{"formula": "amorphous In-Zn oxide (In:Zn = 1:5)", "case": "O atom (bonded to 1 In and 3 Zn; 3.76 Å from the defect) at interstitial H (charge -1; as a hydroxyl; nearest metals Zn at 2.3 Å, Zn at 2.3 Å, Zn at 2.5 Å, Zn at 2.5 Å and In at 2.6 Å)", "xc": "DFT (r2SCAN)", "remark": "not checked against measurements; a learned potential made the glass; it may ionize in a larger cell; metals trap two of the electrons, and in HSE06 such forms are almost never as stable as charge +1; without the cell's charged background, about 0.2 eV higher per unit of positive charge; with the core hole its sign may differ", "initial-state contribution to the O 1s binding energy shift from the average over O atoms in the defect-free film [eV]": -0.18, "O 1s binding energy shift in the initial-state approximation, relative to the same atom without the defect [eV]": -0.06}
{"formula": "amorphous multicomponent oxide with In, Ga and Zn cations in a mole ratio of 4:1:1", "case": "O atom (bonded to 3 In and 1 Zn; 3.44 Å from the defect) at an O vacancy (charge 0; the missing O was bonded to 4 In; nearest metals In at 1.6 Å, In at 1.9 Å, In at 2.0 Å, In at 2.7 Å and In at 3.6 Å)", "xc": "DFT (r2SCAN)", "remark": "not checked against measurements; a learned potential made the glass; with the core hole its sign may differ", "initial-state contribution to the O 1s binding energy shift from the average over O atoms in the defect-free film [eV]": 0.57, "O 1s binding energy shift in the initial-state approximation, relative to the same atom without the defect [eV]": 0.10}
{"formula": "amorphous multicomponent oxide with In, Ga and Zn cations in a mole ratio of 1:3:6", "case": "O atom (bonded to 4 Zn; 3.35 Å from the defect) at an O vacancy holding one H (charge -1; as H on metal; the missing O was bonded to 1 In, 1 Ga and 2 Zn; nearest metals Zn at 1.5 Å, Ga at 1.7 Å, Zn at 2.0 Å, In at 2.6 Å and Ga at 3.5 Å)", "xc": "DFT (r2SCAN)", "remark": "not checked against measurements; a learned potential made the glass; metals trap two of the electrons, and in HSE06 such forms are almost never as stable as charge +1; without the cell's charged background, about 0.2 eV higher per unit of positive charge; with the core hole its sign may differ", "initial-state contribution to the O 1s binding energy shift from the average over O atoms in the defect-free film [eV]": 0.01, "O 1s binding energy shift in the initial-state approximation, relative to the same atom without the defect [eV]": 0.04}
{"formula": "amorphous oxide of Ga and Zn in the atomic ratio 5:1", "case": "O atom (neighbours Ga at 1.85 Å (which has 4 O), Ga at 1.87 Å (4 O), Zn at 2.00 Å (4 O); 2.5 Å from the defect) at an O vacancy holding one H (charge +1; as H on metal; the missing O was bonded to 2 Ga and 1 Zn; nearest metals Ga at 1.7 Å, Zn at 2.0 Å, Ga at 2.5 Å, Ga at 2.8 Å and Ga at 3.2 Å)", "xc": "DFT (r2SCAN)", "remark": "not checked against measurements; a learned potential made the glass; without the cell's charged background, about 0.2 eV higher per unit of positive charge; with the core hole its sign may differ", "initial-state contribution to the O 1s binding energy shift from the average over O atoms in the defect-free film [eV]": 0.50, "O 1s binding energy shift in the initial-state approximation, relative to the same atom without the defect [eV]": 0.50}
{"formula": "amorphous oxide of In and Ga in the atomic ratio 1:2", "case": "O atom (bonded to 2 In and 2 Ga; 2.64 Å from the defect) at an O vacancy holding one H (charge +1; as H on metal; the missing O was bonded to 3 Ga; nearest metals Ga at 1.9 Å, Ga at 2.3 Å, Ga at 2.7 Å, Ga at 2.9 Å and Ga at 2.9 Å)", "xc": "DFT (r2SCAN)", "remark": "not checked against measurements; a learned potential made the glass; without the cell's charged background, about 0.2 eV higher per unit of positive charge; with the core hole its sign may differ", "initial-state contribution to the O 1s binding energy shift from the average over O atoms in the defect-free film [eV]": -0.04, "O 1s binding energy shift in the initial-state approximation, relative to the same atom without the defect [eV]": -0.08}
{"formula": "amorphous oxide of In and Zn in the atomic ratio 1:3", "case": "O atom (bonded to 1 In and 3 Zn; 2.85 Å from the defect) at an O vacancy with one H 3.7 Å away (charge -1; as H on metal; the missing O was bonded to 4 Zn; the metals nearest to the vacant site are Zn at 1.3 Å, Zn at 1.7 Å, Zn at 1.7 Å, Zn at 2.8 Å and In at 3.3 Å)", "xc": "DFT (r2SCAN)", "remark": "not checked against measurements; a learned potential made the glass; it may ionize in a larger cell; metals trap two of the electrons, and in HSE06 such forms are almost never as stable as charge +1; includes a lasting rearrangement of the glass; without the cell's charged background, about 0.2 eV higher per unit of positive charge; with the core hole its sign may differ", "initial-state contribution to the O 1s binding energy shift from the average over O atoms in the defect-free film [eV]": 0.07, "O 1s binding energy shift in the initial-state approximation, relative to the same atom without the defect [eV]": -0.10}
{"formula": "amorphous oxide of In and Ga in the atomic ratio 1:5", "case": "O atom (bonded to 3 Ga; 2.64 Å from the defect) at interstitial H (charge +1; as a hydroxyl; nearest metals Ga at 2.4 Å, Ga at 2.5 Å, Ga at 2.7 Å, Ga at 2.7 Å and In at 3.5 Å)", "xc": "DFT (r2SCAN)", "remark": "not checked against measurements; a learned potential made the glass; includes a lasting rearrangement of the glass; without the cell's charged background, about 0.2 eV higher per unit of positive charge; with the core hole its sign may differ", "initial-state contribution to the O 1s binding energy shift from the average over O atoms in the defect-free film [eV]": -0.15, "O 1s binding energy shift in the initial-state approximation, relative to the same atom without the defect [eV]": -0.04}
{"formula": "amorphous In-Ga-Zn oxide (In:Ga:Zn = 3:2:1)", "case": "O atom (bonded to 1 In and 2 Ga; 3.11 Å from the defect) at an O vacancy (charge 0; the missing O was bonded to 1 In and 2 Ga; nearest metals Ga at 1.5 Å, Ga at 1.7 Å, In at 2.7 Å, Ga at 3.3 Å and Zn at 3.6 Å)", "xc": "DFT (r2SCAN)", "remark": "not checked against measurements; a learned potential made the glass; with the core hole its sign may differ", "initial-state contribution to the O 1s binding energy shift from the average over O atoms in the defect-free film [eV]": -0.23, "O 1s binding energy shift in the initial-state approximation, relative to the same atom without the defect [eV]": -0.10}
{"formula": "amorphous multicomponent oxide with In, Ga and Zn cations in a mole ratio of 3:1:2", "case": "O atom (bonded to 1 In, 1 Ga and 2 Zn; 3.41 Å from the defect) at an O vacancy holding one H (charge -1; as H on metal; the missing O was bonded to 1 In and 2 Zn; nearest metals Zn at 1.8 Å, In at 1.9 Å, Zn at 1.9 Å, In at 3.1 Å and Ga at 3.5 Å)", "xc": "DFT (r2SCAN)", "remark": "not checked against measurements; a learned potential made the glass; it may ionize in a larger cell; metals trap two of the electrons, and in HSE06 such forms are almost never as stable as charge +1; without the cell's charged background, about 0.2 eV higher per unit of positive charge; with the core hole its sign may differ", "initial-state contribution to the O 1s binding energy shift from the average over O atoms in the defect-free film [eV]": 0.38, "O 1s binding energy shift in the initial-state approximation, relative to the same atom without the defect [eV]": -0.06}
{"formula": "amorphous multicomponent oxide with In, Ga and Zn cations in a mole ratio of 1:1:4", "case": "O atom (bonded to 4 Zn; 2.99 Å from the defect) at an O vacancy with one H 4.2 Å away (charge -1; as H on metal; the missing O was bonded to 4 Zn; the metals nearest to the vacant site are Zn at 1.5 Å, Zn at 1.7 Å, In at 2.1 Å, Zn at 2.7 Å and Zn at 3.3 Å)", "xc": "DFT (r2SCAN)", "remark": "not checked against measurements; a learned potential made the glass; it may ionize in a larger cell; metals trap two of the electrons, and in HSE06 such forms are almost never as stable as charge +1; without the cell's charged background, about 0.2 eV higher per unit of positive charge; with the core hole its sign may differ", "initial-state contribution to the O 1s binding energy shift from the average over O atoms in the defect-free film [eV]": 0.06, "O 1s binding energy shift in the initial-state approximation, relative to the same atom without the defect [eV]": 0.06}
{"formula": "amorphous oxide of In and Zn in the atomic ratio 2:1", "case": "O vacancy holding one H (charge -1; with two electrons trapped on metals)", "xc": "DFT (r2SCAN)", "remark": "not checked against measurements; a learned potential made the glass; without the cell's charged background, about 0.2 eV higher per unit of positive charge; with the core hole its sign may differ; most sites may ionize in a larger cell; some sites aren't minima in HSE06; some sites include a lasting rearrangement of the glass; most sites are probably less stable than at charge +1", "defect-induced change in the average initial-state 1s binding energy of the same oxygen atoms within 4 Å of the defect (mean across 22 sites) [eV]": -0.01, "initial-state O 1s BE shift (avg. over O within 4 Å of the defect vs. same atoms without it, min. of 22 sites) [eV]": -0.22, "initial-state O 1s BE shift (avg. over O within 4 Å of the defect vs. same atoms without it, max. of 22 sites) [eV]": 0.13}
{"formula": "amorphous oxide of In and Zn in the atomic ratio 5:1", "case": "O atom (bonded to 2 In and 1 Zn; 2.85 Å from the defect) at an O vacancy (charge +2; the missing O was bonded to 4 In; nearest metals In at 2.0 Å, In at 2.5 Å, In at 2.9 Å, In at 3.0 Å and Zn at 3.2 Å)", "xc": "DFT (r2SCAN)", "remark": "not checked against measurements; a learned potential made the glass; includes a lasting rearrangement of the glass; without the cell's charged background, about 0.2 eV higher per unit of positive charge; with the core hole its sign may differ", "initial-state contribution to the O 1s binding energy shift from the average over O atoms in the defect-free film [eV]": 0.45, "O 1s binding energy shift in the initial-state approximation, relative to the same atom without the defect [eV]": 0.23}